* monoclinic TaGaSrO5 (space group C2/c): HSE computed bandgap 5.25 eV
* β-Ga2O3 (space group C2/m): DD-r²SCANH with spin-orbit coupling computed bandgap 5.50 eV; vs measured: band gap = 4.7 eV (β, approximate)
* MgFe2PdO6 (space group R3): r²SCAN+U computed bandgap 1.63 eV
* orthorhombic calcium metaplumbate (CaPbO3) (space group Pnma): HSE computed bandgap 1.77 eV
* monoclinic Cu2Y3CsTe6 (space group C2/m): HSE computed bandgap 1.11 eV
* cubic sodium selenoantimonate: HSE computed bandgap 1.92 eV
* GdGaF6 (space group R-3): HSE computed bandgap 8.95 eV
* rhombohedral Al15CrSb12As4 (space group R3m): HSEsol computed bandgap 0.61 eV
* Al7BN8 (space group Cm): HSE computed bandgap 5.08 eV
* Rb12O5F2 (space group C2/m): HSE computed bandgap 2.04 eV
* monoclinic Pd2BaS4 (space group P21/m): r²SCAN computed bandgap 1.08 eV
* Ruddlesden–Popper Sr3Ti2O7 (space group I4/mmm): r²SCAN+rVV10 computed bandgap 2.36 eV; vs measured: band gap = 3.2 eV (layered perovskite)
* tetragonal GaIr2B2 (space group I4/mmm): r²SCAN computed bandgap 0.00 eV
* orthorhombic FeLu2C4 (space group Ibam): r²SCAN+rVV10 computed bandgap 0.00 eV
* orthorhombic HgAg2GeSeS3 (space group Pmn21): HSE computed bandgap 1.10 eV
* monoclinic Ga2BaAs2 (space group P21/c): DD-r²SCANH with spin-orbit coupling computed bandgap 1.80 eV